Computed values

Os [P63/mmc], free-standing 0.95 nm diameter [10-10] nanowire, 24 atoms per repeat by PBEsol on rescaled r²SCAN geometries (remark: not checked against measurements) => E − E_bulk per atom at 0 K 1.549 eV/atom, effective surface energy γ_eff at 0 K (excess energy per nominal area) 4.23 J/m2
CoAl [Pm-3m], free-standing 1.2 nm thick (110) film, 6 atomic layers by RPBE on rescaled PBEsol geometries (remark: not checked against measurements) => E − E_bulk per atom at 0 K 0.239 eV/atom, effective surface energy γ_eff at 0 K (excess energy per nominal area) 1.97 J/m2
NiSi [Pnma], free-standing 0.43 nm diameter [010] nanowire, 4 atoms per repeat, as Ni2Si2 by PBEsol on rescaled r²SCAN geometries (remark: not checked against measurements) => E − E_bulk per atom at 0 K 1.663 eV/atom, effective surface energy γ_eff at 0 K (excess energy per nominal area) 2.40 J/m2
Cu [Fm-3m], unsupported nanowire of diameter 0.45 nm with its axis along [100], made, 5-atom repeat unit by RPBE on rescaled r²SCAN geometries (remark: not checked against measurements) => E − E_bulk per atom at 0 K 0.982 eV/atom, effective surface energy γ_eff at 0 K (excess energy per nominal area) 1.47 J/m2
CuAl2 [I4/mcm], free-standing 0.5 nm thick (100) film, 5 atomic layers, both faces Al-terminated and cut 1.09 Å above the next Al layer by PBEsol on rescaled r²SCAN geometries (remark: not checked against measurements) => formation energy per atom relative to the bulk compound at 0 K (chemical potential of excess atoms taken from aluminum metal) 0.492 eV/atom, E_excess/A_nominal at 0 K (surplus atoms vs. metallic Al) 1.37 J/m2
Co [P63/mmc], freestanding 1.39 nm thick membrane with (0001) surface orientation, made, 7 monolayers by RPBE on rescaled PBEsol geometries (remark: not checked against measurements) => E − E_bulk per atom at 0 K 0.183 eV/atom, effective surface energy γ_eff at 0 K (excess energy per nominal area) 1.87 J/m2
CoSi2 [Fm-3m], free-standing 3.1 nm thick (100) film, 23 atomic layers, both faces Si-terminated by r2SCAN (remark: not checked against measurements) => excess energy with respect to bulk at 0 K with diamond-cubic silicon as the reference for surplus atoms 0.099 eV/atom, surface energy per nominal area at 0 K (excess atoms referenced to diamond-cubic Si) 1.96 J/m2
WC [P-6m2], free-standing 0.65 nm diameter [10-10] nanowire, 16 atoms per repeat, as W8C8 by PBEsol on rescaled r²SCAN geometries (remark: not checked against measurements) => E − E_bulk per atom at 0 K 1.752 eV/atom, effective surface energy γ_eff at 0 K (excess energy per nominal area) 4.40 J/m2
RhSi [Pnma], freestanding 0.64 nm thick membrane with (001) surface orientation, made, atomic layers: 8, termination: Si on Rh (both surfaces), as-cut outer layer spacing: 0.93 Å by RPBE on rescaled r²SCAN geometries (remark: not checked against measurements) => E − E_bulk per atom at 0 K 0.504 eV/atom, effective surface energy γ_eff at 0 K (excess energy per nominal area) 1.85 J/m2
CoSi [P213], freestanding 0.76 nm thick membrane with (111) surface orientation, made, 12 atomic layers thick, inequivalent surfaces, Co termination on top, cleaved 0.71 Å above the next Si plane by RPBE on rescaled r²SCAN geometries (remark: not checked against measurements) => E − E_bulk per atom at 0 K 0.371 eV/atom, effective surface energy γ_eff at 0 K (excess energy per nominal area) 2.08 J/m2
TiN [Fm-3m], freestanding 1.8 nm thick membrane with (110) surface orientation, made, 12 monolayers by PBEsol on rescaled r²SCAN geometries (remark: not checked against measurements) => E − E_bulk per atom at 0 K 0.195 eV/atom, effective surface energy γ_eff at 0 K (excess energy per nominal area) 3.00 J/m2
TaP [I41md], freestanding 0.65 nm thick membrane with (112) surface orientation, made, thickness: 6 atomic layers, surfaces: nonequivalent, top termination: Ta by r2SCAN (remark: not checked against measurements; magnetic here, unlike the bulk, perhaps spuriously) => E − E_bulk per atom at 0 K 0.707 eV/atom, effective surface energy γ_eff at 0 K (excess energy per nominal area) 2.35 J/m2
Ag [Fm-3m], freestanding 3.05 nm thick membrane with (110) surface orientation, made, 21 monolayers by PBEsol on rescaled r²SCAN geometries (remark: not checked against measurements) => E − E_bulk per atom at 0 K 0.081 eV/atom, effective surface energy γ_eff at 0 K (excess energy per nominal area) 1.18 J/m2
RhAl [Pm-3m], free-standing 1.33 nm diameter [111] nanowire, 54 atoms per repeat, as Al27Rh27 by r2SCAN (remark: not checked against measurements) => E − E_bulk per atom at 0 K 0.574 eV/atom, effective surface energy γ_eff at 0 K (excess energy per nominal area) 2.31 J/m2
TiSi2 [Fddd], unsupported nanowire of diameter 0.95 nm with its axis along [010], made, axes chosen so that a < b < c, 42-atom Ti14Si28 repeat unit by r2SCAN (remark: not checked against measurements; partly reconstructed from the ideal cut) => E − E_bulk per atom at 0 K 0.705 eV/atom, effective surface energy γ_eff at 0 K (excess energy per nominal area) 1.93 J/m2
MoP [P-6m2], free-standing 1.75 nm thick (0001) film, 11 atomic layers, both faces Mo-terminated by RPBE on rescaled r²SCAN geometries (remark: not checked against measurements) => formation energy per atom relative to the bulk compound at 0 K (chemical potential of excess atoms taken from molybdenum metal) 0.303 eV/atom, E_excess/A_nominal at 0 K (surplus atoms vs. metallic Mo) 2.91 J/m2